Within PBEsol, ordered Lu2Te0.5S2.5 (space group Pm) is found to have a heat of formation of -1.87 eV atom⁻¹.

Within HSE06, Co2P2Zr (space group P-3m1) (uniaxial strain ε = +3% along [11-20]) is found to have a wavenumber of the lowest-lying optical phonon at the Brillouin zone centre (negative if imaginary) of 170.6 cm^-1.

CsI2 (space group C2/m) was studied in HSEsol, where its wavenumber of the lowest-lying optical phonon at the Brillouin zone centre (negative if imaginary) equals 12.41 cm^-1.

Within HSE06, IrMnNbRu (space group F-43m) is found to have a volume per atom of 15.0 Å³/atom.

Within SevenNet-0 (machine-learned potential), MnNiO2 (space group Cmmm) (at 12 GPa) is found to have a volume per atom of 9.8 Å³/atom.

Ca2NPtZn (space group P4/mmm) was studied in HSE06, where its volume per atom equals 18.4 Å³/atom.

Within HSE06, Ca2SbAu (space group I4/mmm) is found to have a calculated energy band gap of 0.35 eV.

Experiment gives Gd2O3 (Ia-3) a formation enthalpy of -1819.6 kJ/mol (298.15 K). hexagonal Gd2O3 (space group P-3m1) was studied in mBEEF (remark: doubtful: it includes the strain energy of another functional's geometry), where its heat of formation equals -3.68 eV atom⁻¹.

Nb3W4 (space group R3m) was studied in r2SCAN, where its volume per atom equals 16.6 Å³/atom.

AlBiGa2In3P5 (space group Cm) was studied in PBEsol, where its transverse sound velocity vt of the polycrystalline aggregate equals 2.575 km/s and its Debye temperature ΘD from the average sound velocity equals 294.7 K.

Within HSE06, Ti4Zn (space group I4/mmm) (+2.4% biaxial strain in the (100) plane, other dimensions held) is found to have a mean density of states in a window of roughly ±0.2 eV centred on EF of 0.779 states/eV per atom, a strain-induced change in total energy of 16.77 meV per atom and a ⟨σ∥⟩ (tension positive) of 6.302 GPa.

Within r2SCAN, Li2Na2O4Sn (space group C2/m) is found to have a me* of 0.40 m0.

CoHfRuSc (space group F-43m) was studied in HISS+SOC, where its mean density of states in a window of roughly ±0.2 eV centred on EF equals 0.130 states/eV per atom.

BeHg6Te7 (space group R3m) was studied in PBEsol (remark: without LO-TO splitting), where its highest-frequency Γ mode without LO–TO splitting equals 458 cm^-1.

Bi2O2Te (space group I4/mmm) was studied in HSE06, where its calculated Eg^dir equals 1.674 eV.

GePt3Ru3Si2 (space group P-62m) was studied in HSE03+SOC, where its calculated energy band gap equals 0.00 eV.